Relaxed structures from a DFT study of the reaction O-Sn(NMe2)3* + H2 → O-SnH(NMe2)2* + HNMe2 (co-reactant's ligand exchange; following O-H* + Sn(NMe2)4 → O-Sn(NMe2)3* + HNMe2; the grafted Sn is bonded to one O of the surface) on α-cristobalite SiO2(101) with 4.9 single silanols per nm²

They can include metastable forms, forms that only their symmetry keeps from distorting, and reference structures, such as a clean host or a free molecule. Many lattices were held, and may come from another functional. Learned potentials proposed many of the starting structures, and made any amorphous part.

A slab (6 C, 33 H, 3 N, 64 O, 32 Si and 1 Sn atoms), relaxed in r2SCAN+rVV10 with the first 40 atoms held:
139
Lattice="12.8567 0 0 -2.0524 12.6918 0 0 0 27.5" pbc="T T F"
H 7.08 2.814 6
H 3.353 5.987 6
H -0.375 9.16 6
H 8.755 12.333 6
H 1.73 0.184 6.474
H 10.859 3.357 6.474
H 7.132 6.53 6.474
H 3.405 9.703 6.474
O 5.86 1.102 7.332
O 2.133 4.275 7.332
O 11.262 7.448 7.332
O 7.535 10.621 7.332
Si 6.589 2.542 7.355
Si 2.862 5.715 7.355
Si -0.866 8.888 7.355
Si 8.264 12.061 7.355
Si 2.254 0.295 7.843
O 9.267 0.518 7.773
Si 11.383 3.467 7.843
O 5.539 3.691 7.773
Si 7.656 6.64 7.843
O 1.812 6.864 7.773
Si 3.929 9.813 7.843
O 10.941 10.037 7.773
O 0 2.816 7.898
O 9.129 5.989 7.898
O 5.402 9.162 7.898
O 1.675 12.335 7.898
Si 5.232 0.017 8.345
O 2.383 1.84 8.29
Si 1.505 3.19 8.345
O 11.512 5.013 8.29
Si 10.634 6.363 8.345
O 7.785 8.186 8.29
Si 6.907 9.536 8.345
O 4.058 11.358 8.29
O 7.806 2.577 8.414
O 4.078 5.75 8.414
O 0.351 8.923 8.414
O 9.481 12.096 8.414
Si 10.775 11.238 8.847
Si 9.109 1.72 8.853
O 10.408 2.679 8.864
Si 5.377 4.889 8.853
O 6.68 5.846 8.867
Si 1.653 8.067 8.856
O 2.956 9.02 8.866
O -0.774 12.188 8.868
O 5.245 0.65 9.836
O 1.522 3.851 9.809
O 10.673 7.005 9.824
O 6.924 10.17 9.828
O 5.181 4.292 10.344
O 10.519 10.66 10.333
O 8.951 1.15 10.357
O 1.472 7.508 10.365
O 0.125 2.139 11.234
O 9.205 5.33 11.211
O 1.755 11.656 11.213
Si 4.594 0.382 11.292
Si 0.872 3.578 11.252
Si 9.995 6.744 11.257
O 5.484 8.505 11.258
Si 6.266 9.925 11.277
O -0.173 4.763 11.597
O 8.971 7.944 11.595
O 5.253 11.129 11.621
O 3.58 1.584 11.673
Si 11.049 10.835 11.85
Si 9.423 1.366 11.893
Si 5.663 4.5 11.877
Si 1.931 7.706 11.907
O -0.341 10.185 11.981
O 7.144 3.903 12.117
O 10.898 0.769 12.171
O 5.775 6.068 12.233
O 3.405 7.104 12.173
O 9.535 2.935 12.273
O 2.053 3.639 12.346
O 2.02 9.263 12.336
Si 1.169 10.644 12.342
O -1.663 12.393 12.259
O 5.757 0.368 12.42
Si 12.459 1.107 12.381
Si 8.684 4.301 12.356
O 11.144 6.751 12.398
Si 4.964 7.455 12.385
O 7.44 9.937 12.391
Si -0.388 5.888 12.743
Si 8.751 9.064 12.745
O 8.358 0.594 12.826
Si 3.335 2.746 12.783
O 0.879 6.89 12.838
O 10.028 10.055 12.84
Si 5.063 12.248 12.783
O 4.638 3.713 12.852
O 1.26 11.415 13.74
O -0.111 1.787 13.839
O 8.894 5.017 13.814
O 5.213 8.083 13.864
H 0.831 1.839 14.085
H 9.802 4.981 14.15
H 6.135 8.251 14.107
O 2.876 2.157 14.212
O -0.72 5.159 14.166
H 8.674 7.398 14.232
O 8.421 8.328 14.164
H -0.382 4.262 14.28
O 4.975 11.599 14.257
H 4.361 10.869 14.497
H 3.408 1.519 14.793
H -1.22 11.589 14.868
H 1.991 8.544 14.951
H 6.064 0.75 15.35
H 3.566 8.009 15.545
Sn 1.658 11.386 15.651
C 2.718 8.665 15.759
N 3.198 10.052 15.816
H 5.417 2.295 15.935
H 10.743 10.496 15.929
C -1.335 11.271 15.907
N 4.073 0.689 16.057
C 5.441 1.212 16.115
N -0.086 10.732 16.419
H -1.704 12.132 16.49
H 2.245 8.341 16.698
H 5.028 9.595 16.715
C 4.158 10.236 16.904
H 4.511 11.269 16.933
H 2.24 0.817 17.103
H 5.91 1.045 17.095
H 3.192 2.309 17.056
C 3.256 1.219 17.153
C -0.153 10.365 17.819
H 3.753 9.964 17.892
H -0.908 9.579 17.964
H 3.675 0.99 18.143
H 0.806 9.963 18.162
H -0.425 11.206 18.479

A slab (6 C, 35 H, 3 N, 64 O, 32 Si and 1 Sn atoms), relaxed in r2SCAN+rVV10 with the first 40 atoms held:
141
Lattice="12.8567 0 0 -2.0524 12.6918 0 0 0 27.5" pbc="T T F"
H 7.08 2.814 6
H 3.353 5.987 6
H -0.375 9.16 6
H 8.755 12.333 6
H 1.73 0.184 6.474
H 10.859 3.357 6.474
H 7.132 6.53 6.474
H 3.405 9.703 6.474
O 5.86 1.102 7.332
O 2.133 4.275 7.332
O 11.262 7.448 7.332
O 7.535 10.621 7.332
Si 6.589 2.542 7.355
Si 2.862 5.715 7.355
Si -0.866 8.888 7.355
Si 8.264 12.061 7.355
Si 2.254 0.295 7.843
O 9.267 0.518 7.773
Si 11.383 3.467 7.843
O 5.539 3.691 7.773
Si 7.656 6.64 7.843
O 1.812 6.864 7.773
Si 3.929 9.813 7.843
O 10.941 10.037 7.773
O 0 2.816 7.898
O 9.129 5.989 7.898
O 5.402 9.162 7.898
O 1.675 12.335 7.898
Si 5.232 0.017 8.345
O 2.383 1.84 8.29
Si 1.505 3.19 8.345
O 11.512 5.013 8.29
Si 10.634 6.363 8.345
O 7.785 8.186 8.29
Si 6.907 9.536 8.345
O 4.058 11.358 8.29
O 7.806 2.577 8.414
O 4.078 5.75 8.414
O 0.351 8.923 8.414
O 9.481 12.096 8.414
Si 10.776 11.238 8.847
Si 9.109 1.721 8.853
O 10.408 2.68 8.865
Si 5.377 4.889 8.853
O 6.68 5.846 8.867
Si 1.652 8.066 8.856
O 2.955 9.021 8.866
O -0.774 12.189 8.868
O 5.24 0.642 9.839
O 1.522 3.854 9.808
O 10.671 7.006 9.823
O 6.921 10.173 9.827
O 5.18 4.288 10.342
O 10.524 10.658 10.332
O 8.953 1.152 10.357
O 1.473 7.506 10.365
O 0.12 2.146 11.229
O 9.199 5.333 11.21
O 5.466 8.514 11.248
O 1.742 11.666 11.243
Si 4.59 0.387 11.299
Si 0.87 3.585 11.25
Si 9.988 6.747 11.255
Si 6.254 9.931 11.273
O -0.175 4.77 11.595
O 8.963 7.947 11.589
O 5.247 11.14 11.618
O 3.582 1.598 11.667
Si 9.421 1.371 11.895
Si 5.66 4.504 11.875
Si 1.928 7.71 11.908
Si 11.045 10.842 11.85
O -0.349 10.186 12.003
O 7.139 3.906 12.12
O 10.897 0.777 12.175
O 5.774 6.075 12.214
O 3.4 7.106 12.182
O 9.531 2.94 12.273
O 2.048 3.644 12.347
O 2.015 9.265 12.335
O -1.666 12.4 12.25
O 5.754 0.379 12.426
Si 12.459 1.115 12.377
Si 8.679 4.305 12.357
O 11.136 6.756 12.397
Si 4.961 7.459 12.377
O 7.425 9.933 12.39
Si 1.162 10.645 12.369
Si -0.394 5.894 12.741
Si 8.74 9.066 12.74
O 8.358 0.598 12.828
Si 3.332 2.753 12.782
O 0.872 6.898 12.839
O 10.012 10.063 12.83
Si 5.06 12.256 12.786
O 4.632 3.726 12.854
O -0.104 1.796 13.833
O 8.89 5.023 13.813
O 1.256 11.385 13.781
O 5.226 8.081 13.856
H 0.842 1.868 14.063
H 6.15 8.251 14.093
O 2.87 2.155 14.205
H 9.797 4.987 14.15
O -0.725 5.167 14.165
H 8.671 7.399 14.228
O 8.42 8.33 14.161
H -0.386 4.271 14.281
O 4.978 11.602 14.258
H 4.329 10.908 14.506
H 3.374 1.496 14.787
H 1.971 8.572 14.924
H -1.601 10.655 14.954
H 5.989 0.632 15.409
H 3.583 8.057 15.422
H -1.209 12.335 15.353
C 2.724 8.669 15.711
Sn 1.576 11.362 15.722
N 3.157 10.067 15.843
C -1.367 11.34 15.781
H 5.384 2.216 15.935
N 3.982 0.661 16.081
C 5.366 1.139 16.148
H -0.544 8.804 16.321
H 10.604 11.394 16.428
H 2.305 8.266 16.645
N -0.215 10.916 16.574
H 5.019 9.63 16.679
C 4.125 10.216 16.927
H 3.119 2.351 16.967
H 4.433 11.259 17.028
H 2.15 0.871 17.119
H 5.809 0.988 17.144
C 3.166 1.269 17.138
C -0.401 9.57 17.1
H 0.451 9.275 17.719
H -1.295 9.556 17.738
H 3.75 9.854 17.896
H 3.585 1.099 18.139
H 1.409 11.36 18.674
H 2.121 11.263 18.885

A slab (6 C, 35 H, 3 N, 64 O, 32 Si and 1 Sn atoms), relaxed in r2SCAN+rVV10 with the first 40 atoms held:
141
Lattice="12.8567 0 0 -2.0524 12.6918 0 0 0 27.5" pbc="T T F"
H 7.08 2.814 6
H 3.353 5.987 6
H -0.375 9.16 6
H 8.755 12.333 6
H 1.73 0.184 6.474
H 10.859 3.357 6.474
H 7.132 6.53 6.474
H 3.405 9.703 6.474
O 5.86 1.102 7.332
O 2.133 4.275 7.332
O 11.262 7.448 7.332
O 7.535 10.621 7.332
Si 6.589 2.542 7.355
Si 2.862 5.715 7.355
Si -0.866 8.888 7.355
Si 8.264 12.061 7.355
Si 2.254 0.295 7.843
O 9.267 0.518 7.773
Si 11.383 3.467 7.843
O 5.539 3.691 7.773
Si 7.656 6.64 7.843
O 1.812 6.864 7.773
Si 3.929 9.813 7.843
O 10.941 10.037 7.773
O 0 2.816 7.898
O 9.129 5.989 7.898
O 5.402 9.162 7.898
O 1.675 12.335 7.898
Si 5.232 0.017 8.345
O 2.383 1.84 8.29
Si 1.505 3.19 8.345
O 11.512 5.013 8.29
Si 10.634 6.363 8.345
O 7.785 8.186 8.29
Si 6.907 9.536 8.345
O 4.058 11.358 8.29
O 7.806 2.577 8.414
O 4.078 5.75 8.414
O 0.351 8.923 8.414
O 9.481 12.096 8.414
Si 10.778 11.239 8.842
Si 9.109 1.722 8.852
O 10.408 2.681 8.864
Si 5.375 4.888 8.856
O 6.68 5.845 8.866
Si 1.652 8.066 8.857
O 2.955 9.02 8.865
O -0.774 12.192 8.868
O 1.527 3.882 9.794
O 10.671 7.008 9.823
O 6.937 10.169 9.828
O 5.217 0.614 9.851
O 5.178 4.286 10.346
O 10.547 10.641 10.323
O 8.95 1.16 10.358
O 1.467 7.508 10.366
O 0.105 2.196 11.196
Si 0.867 3.628 11.233
O 9.175 5.369 11.22
O 5.442 8.547 11.247
Si 4.593 0.414 11.333
Si 9.982 6.773 11.254
Si 6.249 9.954 11.269
O 1.719 11.712 11.384
O -0.182 4.812 11.573
O 8.976 7.992 11.579
O 5.268 11.189 11.583
O 3.603 1.65 11.666
Si 11.053 10.872 11.837
Si 9.417 1.395 11.892
Si 5.646 4.523 11.881
Si 1.924 7.722 11.907
O 7.125 3.924 12.139
O -0.356 10.213 12.072
O 10.899 0.809 12.166
O 5.772 6.101 12.187
O 3.392 7.106 12.176
O -1.66 12.445 12.178
Si 12.46 1.157 12.339
O 9.524 2.968 12.258
O 2.038 3.685 12.332
O 2.013 9.274 12.33
O 5.779 0.419 12.435
Si 8.665 4.328 12.361
O 11.126 6.783 12.403
Si 4.95 7.478 12.367
O 7.405 9.93 12.408
Si 1.162 10.649 12.481
Si -0.401 5.919 12.734
Si 8.751 9.102 12.736
O 8.372 0.619 12.836
Si 3.316 2.788 12.789
O 0.861 6.924 12.846
O 9.993 10.138 12.827
Si 5.074 12.269 12.787
O 4.611 3.77 12.873
O -0.081 1.817 13.799
O 8.886 5.042 13.819
O 5.211 8.083 13.85
H 0.872 1.91 14.01
O 1.222 11.249 13.955
H 9.797 5.009 14.147
H 6.103 8.392 14.055
O 2.814 2.171 14.187
O -0.736 5.18 14.153
H 8.645 7.403 14.186
O 8.521 8.362 14.173
O 5.005 11.574 14.226
H -0.377 4.292 14.272
H -0.674 9.428 14.448
H -1.158 12.014 14.402
H 4.317 10.908 14.541
H 3.29 1.49 14.816
H 2.133 8.61 14.779
H 5.832 0.668 15.122
H 10.303 11.494 15.373
C -1.512 11.83 15.412
H 3.635 8.032 15.502
C -0.91 9.455 15.511
C 2.804 8.729 15.632
H 10.892 9.192 15.636
N 3.315 10.106 15.691
H 5.338 2.239 15.781
C 5.311 1.154 15.946
Sn 1.627 11.325 15.934
H 0.6 0.069 15.976
N 3.91 0.708 16.005
H -0.284 8.733 16.039
N -0.642 10.814 16.032
H 2.265 8.443 16.555
H 5.037 9.511 16.726
C 4.217 10.23 16.836
H 5.856 0.941 16.877
H 4.654 11.232 16.866
H -0.804 10.801 17.038
H 3.284 2.393 17.087
H 2.207 0.999 17.229
C 3.258 1.3 17.174
H 1.448 10.957 17.665
H 3.721 10.027 17.801
H 3.742 1.019 18.12

A slab (6 C, 35 H, 3 N, 64 O, 32 Si and 1 Sn atoms), relaxed in r2SCAN+rVV10 with the first 40 atoms held:
141
Lattice="12.8567 0 0 -2.0524 12.6918 0 0 0 27.5" pbc="T T F"
H 7.08 2.814 6
H 3.353 5.987 6
H -0.375 9.16 6
H 8.755 12.333 6
H 1.73 0.184 6.474
H 10.859 3.357 6.474
H 7.132 6.53 6.474
H 3.405 9.703 6.474
O 5.86 1.102 7.332
O 2.133 4.275 7.332
O 11.262 7.448 7.332
O 7.535 10.621 7.332
Si 6.589 2.542 7.355
Si 2.862 5.715 7.355
Si -0.866 8.888 7.355
Si 8.264 12.061 7.355
Si 2.254 0.295 7.843
O 9.267 0.518 7.773
Si 11.383 3.467 7.843
O 5.539 3.691 7.773
Si 7.656 6.64 7.843
O 1.812 6.864 7.773
Si 3.929 9.813 7.843
O 10.941 10.037 7.773
O 0 2.816 7.898
O 9.129 5.989 7.898
O 5.402 9.162 7.898
O 1.675 12.335 7.898
Si 5.232 0.017 8.345
O 2.383 1.84 8.29
Si 1.505 3.19 8.345
O 11.512 5.013 8.29
Si 10.634 6.363 8.345
O 7.785 8.186 8.29
Si 6.907 9.536 8.345
O 4.058 11.358 8.29
O 7.806 2.577 8.414
O 4.078 5.75 8.414
O 0.351 8.923 8.414
O 9.481 12.096 8.414
Si 10.775 11.238 8.848
Si 9.109 1.72 8.853
O 10.408 2.679 8.865
Si 5.377 4.889 8.854
O 6.68 5.846 8.867
Si 1.652 8.066 8.856
O 2.955 9.02 8.866
O -0.774 12.188 8.868
O 5.244 0.651 9.835
O 1.524 3.848 9.811
O 10.672 7.005 9.824
O 6.925 10.169 9.828
O 5.181 4.293 10.345
O 10.519 10.661 10.333
O 8.95 1.149 10.356
O 1.471 7.506 10.364
O 0.124 2.134 11.229
O 9.206 5.326 11.209
O 1.757 11.65 11.207
Si 4.594 0.377 11.291
Si 0.874 3.573 11.252
Si 9.995 6.741 11.257
O 5.486 8.499 11.255
Si 6.266 9.92 11.277
O -0.173 4.756 11.598
O 8.971 7.94 11.597
O 5.251 11.123 11.623
O 3.579 1.578 11.675
Si 9.421 1.362 11.893
Si 5.663 4.497 11.879
Si 1.931 7.701 11.907
Si 11.049 10.834 11.85
O -0.342 10.184 11.982
O 7.144 3.9 12.117
O 10.897 0.765 12.168
O 5.775 6.066 12.237
O 3.406 7.1 12.17
O 9.534 2.93 12.275
O 2.051 3.628 12.35
O 2.018 9.257 12.337
Si 1.17 10.64 12.339
O -1.663 12.391 12.261
O 5.757 0.365 12.418
Si 12.458 1.105 12.378
Si 8.684 4.298 12.356
O 11.145 6.746 12.397
Si 4.964 7.452 12.383
O 7.439 9.931 12.392
Si -0.387 5.882 12.744
Si 8.752 9.061 12.747
O 8.359 0.587 12.826
Si 3.336 2.739 12.786
O 0.883 6.881 12.836
O 10.026 10.054 12.838
Si 5.062 12.243 12.783
O 4.638 3.708 12.851
O 1.27 11.417 13.733
O -0.114 1.789 13.834
O 8.897 5.015 13.813
O 5.209 8.085 13.862
H 0.828 1.84 14.083
H 9.805 4.978 14.148
H 6.131 8.251 14.108
O 2.882 2.15 14.217
O -0.721 5.152 14.166
H 8.682 7.398 14.237
O 8.424 8.327 14.167
H -0.39 4.25 14.272
O 4.969 11.594 14.257
H 4.357 10.86 14.485
H 3.404 1.504 14.794
H -1.216 11.68 14.835
H 1.958 8.526 14.939
H -1.193 7.858 15.177
H -0.788 8.472 15.315
H 6.053 0.681 15.406
H 3.536 7.985 15.518
C 2.688 8.637 15.745
Sn 1.63 11.356 15.652
N 3.166 10.023 15.822
H 10.703 10.526 15.788
C -1.366 11.29 15.845
H 5.419 2.236 15.983
N 4.047 0.652 16.073
C 5.422 1.152 16.159
N -0.14 10.698 16.355
H -1.741 12.111 16.479
H 2.219 8.296 16.681
H 4.992 9.557 16.722
C 4.122 10.195 16.915
H 4.475 11.228 16.957
H 2.203 0.79 17.097
H 5.866 0.976 17.149
H 3.169 2.272 17.074
C 3.222 1.18 17.163
C -0.253 10.234 17.722
H -1.03 9.46 17.788
H 3.714 9.913 17.898
H 0.687 9.784 18.06
H 3.626 0.939 18.157
H -0.525 11.033 18.432

A slab (6 C, 35 H, 3 N, 64 O, 32 Si and 1 Sn atoms), relaxed in r2SCAN+rVV10 with the first 40 atoms held:
141
Lattice="12.8567 0 0 -2.0524 12.6918 0 0 0 27.5" pbc="T T F"
H 7.08 2.814 6
H 3.353 5.987 6
H -0.375 9.16 6
H 8.755 12.333 6
H 1.73 0.184 6.474
H 10.859 3.357 6.474
H 7.132 6.53 6.474
H 3.405 9.703 6.474
O 5.86 1.102 7.332
O 2.133 4.275 7.332
O 11.262 7.448 7.332
O 7.535 10.621 7.332
Si 6.589 2.542 7.355
Si 2.862 5.715 7.355
Si -0.866 8.888 7.355
Si 8.264 12.061 7.355
Si 2.254 0.295 7.843
O 9.267 0.518 7.773
Si 11.383 3.467 7.843
O 5.539 3.691 7.773
Si 7.656 6.64 7.843
O 1.812 6.864 7.773
Si 3.929 9.813 7.843
O 10.941 10.037 7.773
O 0 2.816 7.898
O 9.129 5.989 7.898
O 5.402 9.162 7.898
O 1.675 12.335 7.898
Si 5.232 0.017 8.345
O 2.383 1.84 8.29
Si 1.505 3.19 8.345
O 11.512 5.013 8.29
Si 10.634 6.363 8.345
O 7.785 8.186 8.29
Si 6.907 9.536 8.345
O 4.058 11.358 8.29
O 7.806 2.577 8.414
O 4.078 5.75 8.414
O 0.351 8.923 8.414
O 9.481 12.096 8.414
Si 10.776 11.238 8.847
Si 9.109 1.72 8.853
O 10.408 2.68 8.864
Si 5.377 4.889 8.853
O 6.68 5.846 8.867
Si 1.652 8.067 8.856
O 2.955 9.021 8.866
O -0.774 12.189 8.868
O 5.239 0.642 9.839
O 1.522 3.855 9.807
O 10.673 7.006 9.823
O 6.921 10.174 9.826
O 5.18 4.287 10.342
O 10.524 10.659 10.333
O 8.952 1.152 10.358
O 1.474 7.508 10.366
O 0.126 2.145 11.229
Si 0.872 3.585 11.249
O 9.202 5.332 11.209
O 5.469 8.515 11.248
O 1.745 11.666 11.247
Si 4.592 0.387 11.3
Si 9.991 6.747 11.254
Si 6.256 9.933 11.273
O -0.175 4.769 11.594
O 8.965 7.946 11.588
O 5.25 11.141 11.62
O 3.583 1.597 11.67
Si 9.423 1.37 11.894
Si 5.662 4.503 11.873
Si 1.93 7.71 11.91
Si 11.047 10.841 11.851
O -0.348 10.185 12
O 7.141 3.906 12.117
O 10.899 0.777 12.172
O 5.776 6.075 12.212
O 3.402 7.108 12.181
O 9.533 2.939 12.273
O 2.051 3.648 12.343
O 2.015 9.265 12.34
O -1.665 12.398 12.254
O 5.757 0.38 12.426
Si 12.461 1.114 12.377
Si 8.681 4.305 12.355
O 11.139 6.756 12.398
Si 4.964 7.459 12.375
O 7.429 9.935 12.388
Si 1.162 10.646 12.371
Si -0.392 5.892 12.74
Si 8.742 9.065 12.739
O 8.361 0.597 12.829
Si 3.334 2.756 12.782
O 0.875 6.895 12.839
O 10.015 10.06 12.831
Si 5.062 12.256 12.788
O 4.635 3.726 12.854
O -0.103 1.798 13.832
O 8.891 5.023 13.812
O 1.248 11.387 13.784
O 5.231 8.08 13.855
H 0.843 1.873 14.062
H 6.155 8.248 14.093
O 2.866 2.163 14.206
H 9.798 4.985 14.15
O -0.724 5.164 14.164
H 8.669 7.395 14.224
O 8.419 8.327 14.158
H -0.385 4.267 14.28
O 4.98 11.604 14.259
H 4.319 10.923 14.514
H 3.368 1.506 14.791
H 1.96 8.597 14.923
H -1.613 10.705 14.957
H 5.982 0.636 15.404
H 3.582 8.086 15.393
H -1.217 12.378 15.387
C 2.724 8.689 15.7
Sn 1.566 11.378 15.726
N 3.15 10.088 15.842
C -1.377 11.376 15.795
H 5.383 2.225 15.916
N 3.978 0.675 16.087
C 5.364 1.151 16.141
H -0.563 8.829 16.288
H 10.596 11.417 16.445
H 2.32 8.274 16.636
N -0.225 10.935 16.58
H 5.014 9.653 16.675
C 4.119 10.236 16.925
H 3.105 2.367 16.96
H 4.424 11.28 17.029
H 2.159 0.877 17.15
H 5.81 1.01 17.136
C 3.17 1.289 17.146
C -0.413 9.579 17.081
H 0.441 9.271 17.69
H -1.303 9.556 17.724
H 3.745 9.872 17.894
H 3.607 1.139 18.143
H 1.362 11.368 18.693
H 2.064 11.259 18.927

A slab (6 C, 35 H, 3 N, 64 O, 32 Si and 1 Sn atoms), relaxed in r2SCAN+rVV10 with the first 40 atoms held:
141
Lattice="12.8567 0 0 -2.0524 12.6918 0 0 0 27.5" pbc="T T F"
H 7.08 2.814 6
H 3.353 5.987 6
H -0.375 9.16 6
H 8.755 12.333 6
H 1.73 0.184 6.474
H 10.859 3.357 6.474
H 7.132 6.53 6.474
H 3.405 9.703 6.474
O 5.86 1.102 7.332
O 2.133 4.275 7.332
O 11.262 7.448 7.332
O 7.535 10.621 7.332
Si 6.589 2.542 7.355
Si 2.862 5.715 7.355
Si -0.866 8.888 7.355
Si 8.264 12.061 7.355
Si 2.254 0.295 7.843
O 9.267 0.518 7.773
Si 11.383 3.467 7.843
O 5.539 3.691 7.773
Si 7.656 6.64 7.843
O 1.812 6.864 7.773
Si 3.929 9.813 7.843
O 10.941 10.037 7.773
O 0 2.816 7.898
O 9.129 5.989 7.898
O 5.402 9.162 7.898
O 1.675 12.335 7.898
Si 5.232 0.017 8.345
O 2.383 1.84 8.29
Si 1.505 3.19 8.345
O 11.512 5.013 8.29
Si 10.634 6.363 8.345
O 7.785 8.186 8.29
Si 6.907 9.536 8.345
O 4.058 11.358 8.29
O 7.806 2.577 8.414
O 4.078 5.75 8.414
O 0.351 8.923 8.414
O 9.481 12.096 8.414
Si 10.776 11.238 8.849
Si 9.108 1.72 8.853
O 10.408 2.678 8.865
Si 5.377 4.891 8.857
O 6.681 5.846 8.866
Si 1.651 8.066 8.856
O 2.956 9.018 8.866
O -0.774 12.189 8.868
O 5.235 0.646 9.836
O 1.528 3.848 9.812
O 10.666 7.003 9.825
O 6.946 10.173 9.823
O 10.53 10.657 10.335
O 8.94 1.15 10.357
O 5.182 4.325 10.361
O 1.458 7.507 10.363
O 0.112 2.139 11.215
O 9.201 5.326 11.217
O 5.48 8.492 11.214
O 1.754 11.657 11.241
Si 4.588 0.384 11.296
Si 0.871 3.573 11.252
Si 9.989 6.742 11.258
Si 6.265 9.913 11.254
O -0.174 4.76 11.594
O 8.962 7.942 11.594
O 5.244 11.118 11.577
O 3.579 1.589 11.674
Si 9.41 1.361 11.895
Si 5.65 4.519 11.901
Si 1.915 7.706 11.905
Si 11.048 10.838 11.856
O -0.344 10.193 12.012
O 7.131 3.925 12.141
O 10.888 0.771 12.164
O 3.395 7.106 12.15
O 9.508 2.926 12.284
O 5.761 6.087 12.292
O 2.017 9.257 12.336
O -1.672 12.4 12.251
O 5.772 0.393 12.404
Si 12.449 1.114 12.368
O 2.037 3.618 12.363
Si 8.676 4.305 12.37
O 11.14 6.75 12.397
Si 4.945 7.476 12.365
O 7.416 9.925 12.392
Si 1.172 10.643 12.376
Si -0.394 5.883 12.742
Si 8.738 9.063 12.742
Si 5.052 12.233 12.74
O 8.356 0.563 12.826
Si 3.329 2.735 12.8
O 0.874 6.882 12.838
O 10.008 10.06 12.831
O 4.62 3.722 12.861
O -0.127 1.806 13.821
O 8.905 5.021 13.823
O 5.178 8.204 13.815
O 1.303 11.393 13.777
H 0.812 1.851 14.081
H 6.095 8.202 14.13
H 4.867 10.521 14.149
O 2.886 2.128 14.224
H 9.815 4.98 14.154
O -0.734 5.154 14.163
O 8.401 8.329 14.161
O 4.872 11.487 14.176
H -0.391 4.26 14.284
H 8.699 7.415 14.255
H 3.378 1.453 14.799
H -1.278 12.074 14.791
H 2.887 8.165 15.075
H 5.959 0.433 15.5
H 10.44 10.928 15.501
H 1.203 8.383 15.606
Sn 1.43 11.28 15.741
C -1.559 11.578 15.723
C 2.248 8.444 15.925
H 5.437 2.043 16.038
N 3.942 0.57 16.111
H 4.657 9.626 16.118
C 5.349 0.965 16.229
N -0.454 10.793 16.237
N 2.554 9.772 16.443
H -1.905 12.351 16.431
H 2.398 7.695 16.716
C 3.927 9.912 16.888
H 3.157 2.281 17.031
H 2.095 0.866 17.094
H 5.753 0.77 17.233
C 3.135 1.193 17.164
H 4.143 10.939 17.191
H 11.257 9.436 17.343
C -0.754 10.124 17.485
H 4.101 9.26 17.757
H 0.104 9.536 17.823
H 3.506 0.967 18.173
H -1.03 10.823 18.293
H 2.059 10.963 18.789
H 1.996 11.563 19.231

A slab (6 C, 35 H, 3 N, 64 O, 32 Si and 1 Sn atoms), relaxed in r2SCAN+rVV10 with the first 40 atoms held:
141
Lattice="12.8567 0 0 -2.0524 12.6918 0 0 0 27.5" pbc="T T F"
H 7.08 2.814 6
H 3.353 5.987 6
H -0.375 9.16 6
H 8.755 12.333 6
H 1.73 0.184 6.474
H 10.859 3.357 6.474
H 7.132 6.53 6.474
H 3.405 9.703 6.474
O 5.86 1.102 7.332
O 2.133 4.275 7.332
O 11.262 7.448 7.332
O 7.535 10.621 7.332
Si 6.589 2.542 7.355
Si 2.862 5.715 7.355
Si -0.866 8.888 7.355
Si 8.264 12.061 7.355
Si 2.254 0.294 7.843
O 9.266 0.518 7.774
Si 11.383 3.467 7.843
O 5.539 3.691 7.774
Si 7.656 6.64 7.843
O 1.812 6.864 7.774
Si 3.929 9.813 7.843
O 10.942 10.037 7.774
O 0 2.816 7.898
O 9.129 5.989 7.898
O 5.402 9.162 7.898
O 1.675 12.335 7.898
Si 5.232 0.017 8.345
O 2.383 1.84 8.29
Si 1.505 3.19 8.345
O 11.512 5.013 8.29
Si 10.634 6.363 8.345
O 7.785 8.186 8.29
Si 6.907 9.536 8.345
O 4.058 11.358 8.29
O 7.806 2.577 8.414
O 4.078 5.75 8.414
O 0.351 8.923 8.414
O 9.48 12.096 8.414
Si 10.775 11.238 8.847
Si 9.109 1.719 8.854
O 10.408 2.679 8.865
Si 5.377 4.889 8.854
O 6.68 5.847 8.867
Si 1.653 8.067 8.856
O 2.956 9.021 8.867
O -0.774 12.188 8.869
O 5.247 0.654 9.834
O 1.523 3.851 9.809
O 10.67 7.005 9.825
O 6.923 10.173 9.827
O 5.184 4.292 10.345
O 10.517 10.659 10.332
O 8.951 1.145 10.356
O 1.474 7.507 10.365
O 0.122 2.141 11.232
O 9.205 5.332 11.219
O 1.76 11.656 11.205
Si 4.597 0.383 11.29
Si 0.873 3.579 11.252
Si 9.995 6.746 11.26
O 5.494 8.502 11.259
Si 6.268 9.926 11.277
O -0.17 4.766 11.598
O 8.974 7.947 11.603
O 5.25 11.125 11.626
O 3.58 1.583 11.671
Si 11.053 10.836 11.846
Si 9.424 1.361 11.892
Si 5.666 4.498 11.879
Si 1.936 7.707 11.906
O -0.338 10.185 11.973
O 7.146 3.901 12.121
O 10.899 0.763 12.169
O 5.777 6.066 12.236
O 3.41 7.108 12.171
O 9.537 2.93 12.267
O 2.053 3.636 12.346
O 2.023 9.264 12.333
Si 1.172 10.645 12.334
O -1.657 12.395 12.251
O 5.758 0.37 12.419
Si 12.46 1.106 12.377
Si 8.687 4.297 12.36
O 11.148 6.753 12.398
Si 4.97 7.455 12.386
O 7.446 9.946 12.388
Si -0.384 5.891 12.744
Si 8.754 9.072 12.748
O 8.36 0.589 12.826
Si 3.336 2.744 12.782
O 0.886 6.889 12.837
O 10.033 10.059 12.84
Si 5.062 12.247 12.786
O 4.639 3.711 12.851
O 1.264 11.422 13.73
O -0.109 1.78 13.837
O 8.903 5 13.822
O 5.217 8.084 13.865
H 0.834 1.835 14.082
H 6.14 8.248 14.111
O 2.879 2.154 14.211
H 9.813 4.964 14.152
O -0.718 5.161 14.167
O 8.414 8.348 14.171
H -0.365 4.271 14.288
H 8.71 7.434 14.27
O 4.97 11.602 14.262
H 4.355 10.872 14.499
H 3.41 1.515 14.79
H -1.23 11.636 14.82
H 1.98 8.547 14.917
H 6.066 0.698 15.41
H -1.035 7.71 15.368
H -0.774 8.41 15.404
H 3.545 8.007 15.531
Sn 1.631 11.379 15.647
C 2.693 8.659 15.738
N 3.169 10.046 15.82
H 10.709 10.501 15.815
C -1.37 11.277 15.843
H 5.428 2.258 15.968
N 4.055 0.675 16.065
C 5.43 1.176 16.155
N -0.132 10.72 16.365
H -1.754 12.113 16.451
H 2.204 8.323 16.665
H 4.989 9.586 16.737
C 4.113 10.218 16.924
H 3.176 2.308 17.045
H 4.459 11.253 16.975
H 2.2 0.832 17.065
H 5.868 1.009 17.149
C 3.221 1.217 17.142
C -0.234 10.292 17.744
H -0.981 9.49 17.834
H 3.696 9.929 17.901
H 3.611 0.979 18.142
H 0.721 9.889 18.098
H -0.538 11.102 18.429
